Computed values

Compound, Symmetry, Case, Theory, Remark, ΔE relative to Fm-3m [meV atom⁻¹]
vacancy-ordered double perovskite cesium hexabromohafnate, -, started as I4/m, DFT (LDA), doubtful: it includes the strain energy of another functional's geometry, 0.33
TiCu₂Ga, "F-43m, no. 216", -, RPA@r2SCAN, -, 73.52
Mg₂AuAg, "Fm-3m, no. 225", started as I4/mmm, RPA@r2SCAN, -, -0.70
Au₂Si, "Cmcm, no. 63", -, optB88-vdW, doubtful: it includes the strain energy of another functional's geometry, 32.71
HfPd₂Al, "P4/mmm, no. 123", -, DFT (LDA), doubtful: it includes the strain energy of another functional's geometry, 46.57
Cu₃Al, "P6₃/mmc, no. 194", -, LDA (VWN), doubtful: it includes the strain energy of another functional's geometry, -23.42
rubidium(I) oxide, "P6₃/mmc, no. 194", -, SevenNet-l3i5 (machine-learned potential), -, -16.26
HfGe, "P6₃/mmc, no. 194", started as NiAs type, DFT-HSE06, doubtful: it includes the strain energy of another functional's geometry, 112.3
ordered NiGa₀.₅Al₀.₅, "P4/mmm, no. 123", -, DFT (LDA), doubtful: it includes the strain energy of another functional's geometry, 1.30
zirconium monogermanide, "F-43m, no. 216", -, SCAN, -, 1040
Ba₂AuAs, "R-3m, no. 166", -, LDA (VWN), doubtful: it includes the strain energy of another functional's geometry, 115.3
Sr₂AuAs, "R-3m, no. 166", -, LDA (VWN), doubtful: it includes the strain energy of another functional's geometry, 120.5